Calculated properties

| Compound | Symmetry | Method | Result |
|---|---|---|---|
| ZrNi6Ga6 | Immm | r²SCAN | nearest neighbours (Ni–Ga) 2.44 Å; nearest neighbours (Ni–Ni) 2.46 Å; nearest neighbours (Zr–Ga) 2.74 Å |
| hexagonal La₅Sb₃Br | P6₃/mcm | r2SCAN+rVV10 | energy of formation -1.46 eV per atom |
| HfZr9Sn2 | P4/mmm | r²SCAN | interband ε2 (0.5 eV) 90; interband ε2 (0.75 eV) 74; interband ε2 (1 eV) 53; interband ε2 (1.25 eV) 39; interband ε2 (1.5 eV) 28; interband ε2 (2 eV) 20 |
| hexagonal Al₃CuNiCoZr₃ | P6̄ | r²SCAN | log moment slope with log volume 13.6; hydrostatic bulk modulus 138 GPa |
| triclinic NpBi₂CeO₈ | P1̄ | r²SCAN | site moments (Np) 0.98 μB |
| Li4CrReO6 | C2 | r2SCAN+U | nearest neighbours (Re–O) 1.94 Å; nearest neighbours (Cr–O) 1.99 Å; nearest neighbours (Li–O) 2.04 Å |
| monoclinic Li₂MnHP₂O₈ | P2₁ | r2SCAN+U | hole mass (at 5° from the normal to the ab plane) 3.3 m_e; hole mass (along b) 5.6 m_e; hole mass (at 5° from a) 9.7 m_e |
| Ti6InGa2 | P42/mnm | r²SCAN | nearest neighbours (Ti–Ga) 2.77 Å; nearest neighbours (Ti–In) 2.88 Å |